We ran DFT (PBE) on InNbTi₂B₄ (space group P3m1, trigonal) (spin polarization neglected) and found that its density is 6.24 g/cm³, its cohesive energy is 6.40 eV/atom and its states at Fermi level is 0.25 per eV per atom.

We ran r2SCAN meta-GGA on ScInS3 (space group Fddd) (no spin) and found that its density is 3.83 g/cm³ and its cohesive energy is 4.48 eV/atom.

We ran DFT (PBE) on Sc₂AgSbTe₂ (space group P3m1, trigonal) and found that its density is 5.63 g/cm³, its energy above competing phases is 130 meV/atom, its cohesive energy is 3.81 eV/atom and its states at Fermi level is 0.076 per eV per atom.

When RhGe3BP4 (space group P1) is calculated with r2SCAN meta-GGA, the density is 5.12 g/cm³, the energy above competing phases is 52 meV/atom and the cohesive energy is 4.44 eV/atom.

We ran r2SCAN meta-GGA on BaPt3CuAu (space group P-6m2) and found that its density is 14.10 g/cm³, its cohesive energy is 4.94 eV/atom and its states at Fermi level is 0.54 per eV per atom.

We ran r2SCAN meta-GGA on YbCe₂BaO₆ (space group R3, rhombohedral) and found that its density is 7.02 g/cm³, its energy above competing phases is 34 meV/atom, its cohesive energy is 6.39 eV/atom and its states at Fermi level is 0.99 per eV per atom.

When Cu₂BaTe₂ (space group Pnma, orthorhombic) is calculated with r2SCAN+rVV10, the density is 6.81 g/cm³, the energy above competing phases is 16 meV/atom and the cohesive energy is 3.97 eV/atom.

We ran DFT (PBE) on La2S3 (space group Pnma) and found that its density is 4.90 g/cm³, its energy above competing phases is -47 meV/atom and its cohesive energy is 5.73 eV/atom. Measurements on it find a density of 5 g/cm³ (orthorhombic). Measurements on La2S3 (phase not stated) find a cohesive energy of 6.04 eV per atom (heats of formation).

We ran r2SCAN meta-GGA on CdAuTb₂ (space group P4/mmm, tetragonal) and found that its density is 10.63 g/cm³, its energy above competing phases is 20 meV/atom and its states at Fermi level is 0.65 per eV per atom.

When Ag3Sb (space group Pmm2) is calculated with r2SCAN meta-GGA, the density is 9.38 g/cm³, the energy above competing phases is 115 meV/atom, the cohesive energy is 2.67 eV/atom and the states at Fermi level is 0.28 per eV per atom. Measurements on it find a density of 9.74 g/cm³ (dyscrasite).

We ran r2SCAN meta-GGA on CoNi₂Si (space group I4/mmm, tetragonal) and found that its density is 7.99 g/cm³, its energy above competing phases is 96 meV/atom, its cohesive energy is 4.98 eV/atom and its states at Fermi level is 0.44 per eV per atom.

When AuRbF₂ (space group P4/mmm, tetragonal) is calculated with r2SCAN meta-GGA, the density is 6.39 g/cm³, the energy above competing phases is 69 meV/atom and the cohesive energy is 3.35 eV/atom.

We ran r2SCAN+rVV10 on ReCu₂Cl₆ (space group R-3, rhombohedral) and found that its density is 4.59 g/cm³, its energy above competing phases is 25 meV/atom and its cohesive energy is 3.48 eV/atom.

We ran r2SCAN+U on V₂CaO₄ (space group Fddd, orthorhombic) and found that its density is 4.07 g/cm³ and its energy above competing phases is 62 meV/atom.

When MnLi₂F₆ (space group R32, rhombohedral) is calculated with r2SCAN meta-GGA, the density is 1.07 g/cm³, the energy above competing phases is 144 meV/atom and the cohesive energy is 4.12 eV/atom.

We ran DFT (PBEsol) on NiLa₂LiO₆ (space group R-3, rhombohedral) and found that its density is 6.73 g/cm³ and its states at Fermi level is 0.79 per eV per atom.